Computed values

When ordered Cd0.2Hg0.8Se0.3S0.5Te0.2 (space group C2, monoclinic) is calculated with HSE06 (remark: doubtful: it includes the strain energy of another functional's geometry), the energy of mixing ΔE_mix (reference states: CdHg4Se4Te and CdHg4S4Te, both in space group I-4m2) is 10.07 meV per atom.
We ran HSE06 on ordered Cd0.2Hg0.8Se0.2S0.6Te0.2 (space group C222, orthorhombic) (remark: doubtful: it includes the strain energy of another functional's geometry) and found that its energy of mixing ΔE_mix (reference states: CdHg4Se4Te and CdHg4S4Te, both in space group I-4m2) is 6.924 meV per atom.